First-principles data

monoclinic ZrO2 (P21/c), Ga on Zr's site next to N on O's site, charge -1, spin 1/2, on the O site with 3 Zr at a mean 2.09 Å, about C1 symmetry, nucleus: Ga with 5 O at 1.93 to 2.16 Å and 1 N at 1.98 Å, part of the defect, 1.98 Å from the atom with the most spin
functional: HSE06
remark: this charge is never the stable one; the isotropic part lacks core polarization
smallest-magnitude principal value of the ⁶⁹Ga hyperfine tensor: -150 MHz
middle principal value of A(⁶⁹Ga) by magnitude: -154 MHz
largest-magnitude principal value of the ⁶⁹Ga hyperfine tensor: -157 MHz

TiC (Fm-3m), F trapped at a vacancy of Ti, F next to 5 Ti and 2 C, host C displaced off the lattice sites
functional: r2SCAN
lowest of the three local vibrational mode energies of F (host atoms fixed): 37 meV
energy quantum of the second-highest of the three localised fluorine vibrations with the host held fixed: 37 meV
highest of the three localised-mode energies of fluorine (frozen host): 45 meV

a-Al₂O₃/β-Ga₂O₃(2̄01), Al atom (bonded to 4 O at 1.73 to 1.81 Å; 2.1 Å from the defect's centre; 4.0 Å into the amorphous Al2O3 from the interface) at an O vacancy (charge +2; 4.4 Å into the amorphous Al2O3 from the interface) in a stack
functional: PBEsol ΔSCF on HSE06 geometries
remark: atoms' shifts narrowly missed their lab check; one small model of the interface; the glass has partly ordered; the frozen core made Al's shifts 12% off in test molecules
core-level shift (CLS) of Al 2p from its mean binding energy inside the pristine (defect-free) amorphous Al₂O₃: 1.30 eV
aluminum 2p chemical shift excluding final-state screening, referred to the average photoemission line inside the amorphous Al₂O₃ film without the defect: 1.33 eV
ΔBE(Al 2p), final-state component, w.r.t. avg. BE inside defect-free a-Al₂O₃: -0.03 eV

uncovered (100) face of Si₀.₅Ge₀.₅, reconstructed into asymmetric dimers with primitive (2×2) periodicity, N atom (bonded to 2 C and Hf; one of 2 alike) of intact adsorbed Hf(NMe2)4, surface concentration Γ = 0.82 nm⁻²
functional: r2SCAN ΔSCF on r2SCAN+rVV10 geometries
remark: its lab check passed, but had no case like this; one random arrangement of the alloy; a bond of the surface opens
N 1s core-level binding energy (CLBE, from the surface's pre-adsorption vacuum level, aligned to one measured peak): 402.98 eV

initially bare Cu(111), then modified (added H: 1.5 per nm²), recoil ejection of CuH from the surface, kick along the outward normal to the group CuH as a whole with ligands that it shared with its neighbours, which has 9 Cu-Cu and 2 H-Cu bonds to the surface and whose Cu lies 0.96 Å below the highest atom, 0.66 nm² cell at 0 K
functional: PBEsol on r2SCAN geometries
remark: the same calculation in r2SCAN missed its lab check on differences between elements' cohesive energies
E_removal (neutral CuH to infinite separation, unrelaxed): 5.00 eV

clean Al(111), C atom (in C4F4; bonded to C, and to 3 Al of the surface) of reacted hexafluorobutadiene (split into 2 × F (on Al) and C4F4 (on Al)), surface concentration Γ = 0.91 nm⁻²
functional: r2SCAN on r2SCAN+rVV10 geometries
remark: other products may be lower
initial-state Bader charge of C (no core hole): -1.88 e
Bader charge of C with the core hole (hole charge included): -1.98 e
Bader electrons gained by the adsorbate upon core-hole creation (overestimates the charge transfer): 0.66

amorphous phase of In-Ga-Zn-O with 10:1:1 cation stoichiometry, In atom (bonded to 5 O; to 6 O without the defect; 2.45 Å from the defect) at an O vacancy holding one H (charge +1; as H on metal; the missing O was bonded to 4 In; nearest metals In at 2.1 Å, In at 2.1 Å, In at 2.5 Å, In at 2.9 Å and Zn at 3.7 Å)
functional: LAK on r2SCAN geometries
remark: such values missed their lab check, which had only other elements; a learned potential made the glass
indium-115 quadrupolar coupling C_Q: 311 MHz

hafnium oxide (Pca2₁), C dopant on an O site (CO), O site with 4 Hf ligands, mean bond length 2.18 Å, net spin moment 1 μB when the charge is +5 and 0 μB when it is +4
functional: DD-r2SCAN
remark: it has rearranged away from the named sites; one charge is never the lowest (negative U); an unsure charge correction; a lower structure may be missing
E(4+/5+) - E_VBM: 2.01 eV
E_CBM - E(4+/5+): 4.87 eV